Simulation summary

| compound | space group | case | theory | remark | result |
|---|---|---|---|---|---|
| amorphous 2:1:3 indium-gallium-zinc oxide | - | In atom (neighbours O at 2.06, 2.08, 2.16, 2.25 and 2.40 Å; nearest metal Zn at 3.23 Å; 2.36 Å from the defect) at interstitial H (charge +1; as a hydroxyl; nearest metals In at 2.4 Å, Zn at 2.4 Å, Zn at 2.5 Å, Zn at 2.6 Å and Zn at 2.7 Å) | HSE06 ΔSCF on r2SCAN geometries | not checked against measurements; a learned potential made the glass; without the cell's charged background, about 0.2 eV higher per unit of positive charge | ΔE_B(In 3d) with respect to the pristine-film In average 0.69 eV |
| Sc in place of one Rh atom 4.0 Å below the Rh(110) surface | - | - | BEEF-vdW on rescaled rev-vdW-DF2 geometries | the same calculation in rev-vdW-DF2 missed its lab check on pure metals; reference state: run without spin, though it may be magnetic | energy change on moving the impurity to this site from an equivalent site 5.2 Å below the surface -0.10 eV |
| initially bare Si(100), with buckled dimers (p(2×2)), after adsorbing 1.7 I per nm² | - | removal of one surface atom as SiI(g), 1.18 nm² cell | rev-vdW-DF2//r2SCAN+rVV10 | not checked against measurements; an upper bound | energy required for removal at the least strongly held site found, any ligands being taken from the surface 5.35 eV |
| amorphous In-Zn-O with In:Zn = 1:1 | - | In atom (with a share of the trapped electrons; neighbours O at 2.15, 2.29, 2.29, 2.36 and 2.38 Å; nearest metal Zn at 2.79 Å; 3.97 Å from the defect) at an O vacancy holding one H (charge -1; as H on metal; the missing O was bonded to 1 In and 2 Zn; nearest metals Zn at 1.8 Å, In at 2.4 Å, Zn at 2.4 Å, In at 3.4 Å and Zn at 3.7 Å) | LAK ΔSCF on r2SCAN geometries | not checked against measurements; a learned potential made the glass; it may ionize in a larger cell; metals trap two of the electrons, and in HSE06 such forms are almost never as stable as charge +1; without the cell's charged background, about 0.2 eV higher per unit of positive charge | ΔE_B(In 3d) with respect to the pristine-film In average -0.80 eV |
| pyridine adsorbed on β-Si3N4(10-10) with 4.5 NH2 and 4.5 NH per nm² | - | non-dissociative adsorption, θ = 0.76 nm⁻² | r2SCAN+rVV10 | - | energy cost of deforming the surface to its adsorbed geometry 0.04 eV; molecular deformation energy on adsorption 0.00 eV; interaction energy between the deformed adsorbate and the deformed surface -0.63 eV; nonlocal vdW term of the adsorption energy -0.33 eV |
| GaN(0001) with three OH and one H2O per four outermost Ga atoms, one on each | - | surface O atom (bonded to H, and to Si of the adsorbate; accepting 2 H bonds from O, donating an H bond to O; 1.4 Å above the adsorbate-free surface's top heavy atom) beside reacted SiMe3Cl (split into C3H10OSi (with OH from the slab, with no bond to the surface) and Cl (on Ga)), coverage 0.95 × 10¹⁴ cm⁻² | PBEsol ΔSCF on r2SCAN+rVV10 geometries | its lab check passed, but had no case like this; the slab has an unscreened polarization field; the surface is metastable, as it has a lower form; the slab's own field lowers the top's lines by roughly 0.2 eV against the substrate's; other products may be lower | E_B(O 1s) (adsorbate-free surface E_vac = 0, calibrated to one experimental line) 536.59 eV |
| bare tetragonal SrTiO3(001), SrO-ended | - | ordered monolayer of the thiol C18H38S (R-SH → RS* + H*, R = octadecyl, H* on a surface anion), coverage 3.3 molecules nm⁻², 1 per surface cell | r2SCAN+rVV10 on rev-vdW-DF2 geometries | this kind of calculation missed its lab check; such changes were mostly too negative | vacuum level shift ΔE_vac on coating, excluding band bending 2.59 eV |
| bare AlN(10-10) | - | C atom (in C5H16NSi2; bonded to 3 H and Si; one of 5 alike) of reacted SiMe3(NHSiMe3) (split into C5H16NSi2 (on Al and N) and CH3 (on Al)), coverage 0.59 per nm² | r2SCAN ΔSCF on r2SCAN+rVV10 geometries | its lab check passed, but had no case like this; other products may be lower | E_B(C 1s) (adsorbate-free surface E_vac = 0, calibrated to one experimental line) 289.13 eV |
| beta-Ga2O3 | C2/m, No. 12 | vacancy on the oxygen sublattice adjacent to a substitutional titanium impurity at the gallium site, CN(Ga site) = 6 O at 2.00 Å on average, CN(O site) = 3 Ga at 1.87 Å on average, total moment 0 μ_B in the +1 charge state and 1 μ_B in the 0 charge state | DFT-r2SCAN | the pair isn't bound at some charges; such energies were too low in their lab check | vertical optical ionization energy, electron to the conduction band, initial charge state 0 1.30 eV |
| Re | P63/mmc, No. 194 | substitutional manganese | DFT-r2SCAN | not checked against measurements | heat of solution of Mn from bulk manganese 0.36 eV |
| a shorted capacitor of polar (Pca21) Hf0.5Zr0.5O2 (111) between Rh(111) electrodes | - | 6 cation planes thick, ordered alloy, fcc Rh strained to fit the film, abrupt single-domain model, polarization counted from cubic fluorite, with 1 O added for each outermost cation at its top interface, polarized toward the top interface | spin-polarized r2SCAN+rVV10 on geometries relaxed without spin | the same calculation in HSE06 missed its lab check | n-type SBH (polarization away from the interface) 2.18 eV; n-type Schottky barrier with polarisation pointing towards the interface 2.96 eV; hole barrier height for polarization directed away from the interface 2.43 eV; hole injection barrier at the electrode to which the polarization points 1.65 eV |
| gaseous SiF3 | - | name: silicon trifluoride | binary-encounter-Bethe (BEB) theory on G0W0 levels//ωB97X-D3(BJ) | not checked against measurements | electron-impact total ionization cross section (TICS) at 12 eV 0.0555 Å²; electron-impact total ionization cross section (TICS) at 15 eV 0.204 Å²; electron-impact total ionization cross section (TICS) at 20 eV 0.864 Å²; electron-impact total ionization cross section (TICS) at 30 eV 2.68 Å²; electron-impact total ionization cross section (TICS) at 50 eV 4.63 Å²; electron-impact total ionization cross section (TICS) at 70 eV 5.44 Å² |
| ZnMgSe2 | P-4m2, No. 115 | substitutional tungsten impurity at the magnesium site, atomically ordered alloy | r2SCAN+rVV10 with HSE06 band edges | spin-orbit coupling matters here, and is left out; less sure for a partly filled d or f shell; a charge may not be stable; an unsure finite-size correction; the host's gap may be too narrow | (+2/+3) triple donor level above the valence band 0.03 eV; (+2/+3) triple donor level below the conduction band 2.92 eV |
| interstitial-type B defect near the boundary of non-crystalline SiO2 on non-crystalline InGaZnO4 | - | amorphous SiO2 layer, 0.6 Å away from interface 2, bonded to 3 oxygen atom(s) when the charge is +3 and 3 when it is +1 | HISS | one site in one model; includes a wider rearrangement of the stack; the defect moves or rebonds away from this site; not converged with the cell's size; an unsure charge correction; the same calculation in HSE06 missed its lab check | U_eff (q = +2) -3.08 eV |
| monoclinic HfO2 | - | fluorine interstitial adjacent to a substitutional calcium impurity at the hafnium site, net spin moment: 0 μB for charge -1, 1 μB for charge -2 | DFT-r2SCAN | the same atoms are lower as another defect; a lower electronic state was found; it has rearranged away from the named sites; one charge is never the lowest (negative U); the host also self-traps holes; such barriers missed their lab check, and real ones can be far lower | classical hole capture barrier at charge -2 from the configuration coordinate diagram 0.04 eV |
| ZnGaInO4 | P2/m, No. 10 | vacancy on the indium sublattice adjacent to a substitutional silicon impurity at the gallium site, cation-ordered structure, In site coordinated by 6 O, average distance 2.19 Å, total magnetic moment 2 μB for q = 0 and 1 μB for q = -1 | HSE06 + one-dimensional multiphonon theory | one charge is never the lowest (negative U); the same atoms are lower as another defect; the carrier changes its orbital on the way; from an extrapolated curve; near or past the s-wave limit, so it only shows fast capture; such values missed their lab check badly, and real capture can be far faster | direct multiphonon hole capture cross-section at 300 K, charge state -1 1.6e-13 cm²; direct multiphonon hole capture cross-section at 150 K, charge state -1 3.8e-13 cm²; direct multiphonon hole capture cross-section at 450 K, charge state -1 9.5e-14 cm²; C_p (300 K, direct multiphonon capture, defect charge q = -1 before capture) 1.3e-06 cm³/s; activation energy of the hole capture cross section near 300 K for charge state -1 -0.03 eV |
| Ba:Hf0.5Zr0.5O2 in the antipolar Pbca phase, 3.12 cation% Ba, with compensating V_O on 1.56% of O sites | - | in-plane lattice fixed to the polar phase's (111) plane at -2% biaxial strain, most stable orientation of this phase, one Zr16Hf15BaO63 special quasirandom structure | HSE06 on r2SCAN+rVV10 geometries | not checked against measurements | calculated electronic band gap (counting any defect levels) 5.5 eV |
| the reaction RuCl4* + Al* → RuCl3* + AlCl* on Al/Ru-terminated RuAl(110) | - | - | optB88-vdW//rev-vdW-DF2 | the same calculation in rev-vdW-DF2 missed its lab check | activation energy relative to the separately adsorbed reactants 0.68 eV |
| near-interface Ga dangling bond backed by three N, SiO2 on the polar faces of GaN | - | 0.7 Å into the GaN from interface 1, the Ga face, (0001), of GaN against SiO2, total charge 0, reaction: Ga• + NH3 → Ga-NH2 + H | DFT-r2SCAN | one path at one site in one model; the released atom ends up bonded, not free; only one step of a longer route, starting from an intermediate; not checked against measurements | E_IS − E(DB⁰) − E(NH3, gas) -1.40 eV; transition-state energy, E_TS, with the bare neutral dangling bond and NH3 in the gas phase as the energy zero 0.00 eV; final-state energy relative to the isolated neutral dangling bond and gas-phase NH3 -0.32 eV |
| Al3Ni2 | P-3m1, No. 164 | D5₁₃, tension along [0001] with the transverse and shear stresses relaxed to zero | DFT-r2SCAN | - | d(Ni–Al) of the most stretched bond at tensile strain ε = 0% 2.441 Å; d(Ni–Al) of the most stretched bond at tensile strain ε = 1% 2.465 Å; d(Ni–Al) of the most stretched bond at tensile strain ε = 2.5% 2.504 Å; d(Ni–Al) of the most stretched bond at tensile strain ε = 5% 2.568 Å; d(Ni–Al) of the most stretched bond at tensile strain ε = 7.5% 2.636 Å; d(Ni–Al) of the most stretched bond at tensile strain ε = 10% 2.707 Å |
| rutile GeO2 | - | substitutional gallium impurity at the germanium site adjacent to a substitutional aluminum impurity at the germanium site, charge -1, spin 1/2, about Cs symmetry, nucleus: O with 2 Ge at 1.86 to 1.87 Å and 1 Al at 1.88 Å, 2.67 Å from the atom with the most spin, mean of 2 alike | r2SCAN on HSE06 geometries | - | ¹⁷O quadrupolar coupling constant C_Q 5.85 MHz; integrated spin magnetization in the atom's Voronoi volume 0.037 electrons |
| zinc-blende InP | - | C_i diffusion, path: the lowest for long-range travel, charge 0 | DFT-r2SCAN | a change of spin could lower the barrier; this method missed its lab check | activation volume for migration (positive when the barrier increases with pressure) -1.5 Å3; dE_m/dε for in-plane biaxial strain, (001) plane (ε > 0 in tension, min. over orientations) -34 meV/%; strain derivative of the migration barrier for biaxial strain in the (001) plane (tensile positive), maximum over orientations 87 meV/%; min. dE_m/dε over orientations (uniaxial stress ∥ [110], tensile ε > 0) -46 meV/%; maximum strain derivative of the migration barrier over orientations, uniaxial stress along [110] (tensile strain positive) 48 meV/% |
| amorphous phase of GeS2 | - | reaction Ge-S + NH3 → Ge-NH2 + H-S of one molecule with one Ge-S bond, one site picked for a low TS, d(Ge–S) = 2.15 Å, CN(attacked Ge) = 3 S, CN(leaving S) = 2 Ge, θ(Ge–S–Ge) = 105°, pre-reactive complex | r2SCAN+rVV10 | a learned potential made the glass | q_Bader(attacked Ge) 1.54 e; Bader charge on the leaving S atom -0.70 e; net Bader charge on the reacting molecule's N -1.30 e; net atomic charge of the transferred H from Bader analysis 0.47 e |
| reaction MoHCp(CO)3* → MoHCp(CO)2* + CO* on Mo(110) precovered with 9.1 NH per nm² | - | periodic surface cell of 1.75 square nanometres | harmonic transition-state theory on rev-vdW-DF2 | this method missed its lab check on clean surfaces' barriers; an adsorbed state may be short-lived; it may split as it lands; the layer has a lower arrangement that the search missed; may be too fast, as any rise to the separated fragments isn't counted | log10 of the forward rate constant in s⁻¹ at 200 °C 10.0; log10 of the forward rate constant in s⁻¹ at 300 °C 10.6; log10 of the forward rate constant in s⁻¹ at 400 °C 11.0 |